formula; symmetry; system; theory; result
PSF3; Pmn2_1; at 6 GPa; HSE06+D3; "theoretical Eg (direct) 6.293 eV; hole effective mass mh* harmonically averaged over directions 1.393 m_e"
Cu2SiS2Te; Imm2; on the lattice of Cu2GeS2Te; r2SCAN+D3(BJ); theoretical Eg (direct) 1.063 eV
Cd2GeTe4; I-42m; -; HSE; theoretical Eg (direct) 1.934 eV
Ge2Bi2S5; P-3m1; +2.4% biaxial strain in the (0001) plane, other dimensions held; r2SCANh; "theoretical Eg (direct) 1.253 eV; median energy of optical transitions 3.368 eV"